DFT results

An O atom (bonded to 1 In, 1 Ga and 2 Zn; 2.66 Å from the defect) at an O vacancy holding one H (charge +1; as H on metal; the missing O was bonded to 2 Ga and 1 Zn; nearest metals Ga at 1.7 Å, Zn at 1.8 Å, Ga at 2.8 Å, Zn at 3.4 Å and Ga at 3.7 Å) in reduced-density amorphous InGaZnO₄ (ρ = 5.24 g cm⁻³) was studied in LAK on r2SCAN geometries (remark: such values missed their lab check; a learned potential made the glass; the structure isn't a minimum in HSE06; includes a lasting rearrangement of the glass), where its C_Q (e²qQ/h) of ¹⁷O equals 2.67 MHz.